{"formula": "W2O9B2", "sg": "R32, no. 155", "xc": "DFT (r2SCAN)", "ε_elec from r2SCAN": 4.61}
{"formula": "ZnSeO3", "sg": "Pbca, no. 61", "xc": "DFT (r2SCAN)", "ε_elec from r2SCAN": 3.50}
{"formula": "CaSiAs2", "sg": "I-42d, no. 122", "xc": "DFT (r2SCAN)", "ε_elec from r2SCAN": 9.46}
{"formula": "Ga5In3O12", "sg": "Ia-3d, no. 230", "xc": "DFT (r2SCAN)", "ε_elec from r2SCAN": 4.19}
{"formula": "ZnTeO3", "sg": "Pnma, no. 62", "xc": "DFT (r2SCAN)", "ε_elec from r2SCAN": 5.04}
{"formula": "BaAgScSeS2", "sg": "P21/m", "xc": "DFT (r2SCAN)", "ε_elec from r2SCAN": 6.74}
{"formula": "Zn2N4", "sg": "Pna2_1, no. 33", "xc": "DFT (r2SCAN)", "ε_elec from r2SCAN": 4.38}
{"formula": "Al3InO6", "sg": "R3, no. 146", "xc": "DFT (r2SCAN)", "ε_elec from r2SCAN": 3.42}
{"formula": "Zn3K2H8", "sg": "Pc, no. 7", "xc": "DFT (r2SCAN)", "ε_elec from r2SCAN": 3.21}
{"formula": "Be4CsAs3", "sg": "P4/mmm, no. 123", "xc": "DFT (r2SCAN)", "ε_elec from r2SCAN": 7.80}
{"formula": "Cu2AlBTe4", "sg": "I-4", "xc": "DFT (r2SCAN)", "ε_elec from r2SCAN": 9.87}
{"formula": "GaAl2N3", "sg": "P3m1", "xc": "DFT (r2SCAN)", "ε_elec from r2SCAN": 4.57}